{"compound": "second intermediate in the aqueous cleavage of the Si-N bond of SiF2-NH in the ring SiF2NH(SiH2NH)2 (a cluster model of silicon nitride) by OH⁻", "system": "3 further explicit waters, etchant at 1 mol/L, associative path; at this point: adduct", "method": "B3LYP-D4/C-PCM", "Si–N(leaving group) distance [Å]": 2.021, "length of the new Si-O bond [Å]": 1.640, "angle of the new bond relative to the bond to the leaving group [degrees]": 91}
{"compound": "first transition state in the aqueous cleavage of the Si-N bond of Si(NH2)3-N(SiH3)2 (a cluster model of silicon nitride) by water (helped by NH4⁺)", "system": "3 further explicit waters, etchant at 1 mol/L, associative path; at this point: Si-O forms and H transfer", "method": "B3LYP-D4/C-PCM", "Si–N(leaving group) distance [Å]": 1.717, "imaginary-mode frequency ν_i (magnitude) [cm⁻¹]": 57, "Si···O distance for the bond being formed [Å]": 2.648, "entering group–reaction centre–leaving group angle [degrees]": 86}
{"compound": "transition state of the gas-phase reaction HN(CH3)2 + Si(OH)3(Si(OH)3) → SiH(OH)3 + Si(OH)3(N(CH3)2)", "system": "singlet path, step 2 of 2; second reactant: a molecular model of an oxygen vacancy, which is an Si-Si bond; surface modeled: silica", "method": "ωB97X-D3(BJ)", "Si-N bond distance (bond that forms during the reaction) [Å]": 1.81, "Si-N Mayer bond order (bond formed by the reaction)": 0.86}
{"compound": "the second transition state in the aqueous cleavage of the Si-N bond of Si(NHSiH3)2F-NHSiH3 (a cluster model of silicon nitride) by H2O2 (keeping its O-O bond)", "system": "3 further explicit waters, etchant at 1 mol/L, associative path; at this point: H transfer", "method": "B3LYP-D4/C-PCM", "Si–N(leaving group) distance [Å]": 1.737, "imaginary-mode frequency ν_i (magnitude) [cm⁻¹]": 278}
{"compound": "first intermediate in the aqueous cleavage of the Si-N bond of Si(CH3)2(NH2)-NHSiH3 (a cluster model of SiCN) by water (helped by H3PO4)", "system": "3 further explicit waters, etchant at 1 mol/L, associative path; at this point: adduct", "method": "B3LYP-D4/C-PCM", "Si–N(leaving group) distance [Å]": 1.770, "length of the new Si-O bond [Å]": 1.958, "angle of the new bond relative to the bond to the leaving group [degrees]": 85}
{"compound": "sixth transition state in the aqueous cleavage of the Si-N bond of Si(NH2)3-NHSi(CH3)3 (a cluster model of SiCN) by HF with H3O⁺", "system": "3 further explicit waters, etchant at 1 mol/L, its parts already together, associative path; at this point: Si-N breaks", "method": "B3LYP-D4/C-PCM", "Si–N(leaving group) distance [Å]": 2.857, "imaginary-mode frequency ν_i (magnitude) [cm⁻¹]": 82}
{"compound": "gas-phase formation of SiF3NHNH2 and HF from SiF4 and N2H4 by protonolysis", "method": "ωB97X-D3(BJ)", "newly formed Si–N bond distance in product 1 [Å]": 1.68, "Mayer's bond order for the new silicon-nitrogen bond in the first-listed product": 1.27, "Hirshfeld charge q(Si) in the first product [e]": 0.60, "length of the new hydrogen–fluorine bond in the second reaction product [Å]": 0.93, "H-F Mayer BO (bond formed, product 2)": 0.97}
{"compound": "second intermediate in the aqueous cleavage of the Si-N bond of Si(NH2)2-NH in the ring Si(NH2)2NH(SiH2NH) (a cluster model of silicon nitride) by HF2⁻", "system": "3 further explicit waters, etchant at 1 mol/L, associative path; at this point: adduct", "method": "B3LYP-D4/C-PCM", "Si–N(leaving group) distance [Å]": 2.206, "length of the new Si-F bond [Å]": 1.688, "angle of the new bond relative to the bond to the leaving group [degrees]": 173}
{"compound": "second intermediate in the aqueous cleavage of the Si-N bond of Si(NH2)(OH)2-NHSiH3 (a cluster model of silicon nitride) by F⁻", "system": "3 further explicit waters, etchant at 1 mol/L, associative path; at this point: adduct", "method": "B3LYP-D4/C-PCM", "Si–N(leaving group) distance [Å]": 2.084, "length of the new Si-F bond [Å]": 1.705, "angle of the new bond relative to the bond to the leaving group [degrees]": 176}
{"compound": "seventh transition state in the aqueous cleavage of the Si-N bond of Si(CH3)(NH2)2-NHSiH3 (a cluster model of SiCN) by HF", "system": "3 further explicit waters, etchant at 1 mol/L, associative path; at this point: Si-N breaks", "method": "B3LYP-D4/C-PCM", "Si–N(leaving group) distance [Å]": 2.385, "imaginary-mode frequency ν_i (magnitude) [cm⁻¹]": 74}
{"compound": "first transition state in the aqueous cleavage of the Si-N bond of SiF2-NH in the ring SiF2NH(SiH2NH)2 (a cluster model of silicon nitride) by water", "system": "3 further explicit waters, in pure water, associative path; at this point: Si-O forms", "method": "B3LYP-D4/C-PCM", "Si–N(leaving group) distance [Å]": 1.715, "imaginary-mode frequency ν_i (magnitude) [cm⁻¹]": 119, "Si···O distance for the bond being formed [Å]": 2.411, "entering group–reaction centre–leaving group angle [degrees]": 81}
{"compound": "second intermediate species in Si–N bond rupture via HF attack on Si(NH2)(OH)2-N(SiH3)2 (a molecular model of silicon nitride) in water", "system": "3 further explicit waters, etchant at 1 mol/L, associative path; at this point: adduct", "method": "B3LYP-D4/C-PCM", "Si–N(leaving group) distance [Å]": 1.983, "length of the new Si-F bond [Å]": 1.646, "angle of the new bond relative to the bond to the leaving group [degrees]": 86}